Calculated properties

Task: estimate the AM05 result for tetragonal Hg2SnGeAs4 (#121).
Answer: volume 27.0 Å3/atom

Task: estimate the LDA result for orthorhombic CSi7 (#25).
Answer: volume 16.8 Å3/atom

Q: What does HISS give for monoclinic Hg4O2TeS (#8)?
A: The volume is 22.3 Å3/atom.

Q: What does PET-OMat-S (machine-learned potential) give for trigonal Zr2Pd4ZnAl (#164)?
A: The volume is 17.3 Å3/atom.

Task: estimate the r2SCAN+SOC result for trigonal CaLaPtCu (#156).
Answer: volume 25.1 Å3/atom

Q: What does SevenNet-l3i5 (machine-learned potential) give for hexagonal Ni3AuSn2 (#191)?
A: The volume is 17.2 Å3/atom.

Q: What does PBEsol give for monoclinic CdHg2ZnS4 (#8) (-1.5% [100] uniaxial strain)?
A: The volume is 23.4 Å3/atom.

Q: What does HSE06 give for trigonal BaPbSO6 (#149)?
A: The volume is 14.5 Å3/atom.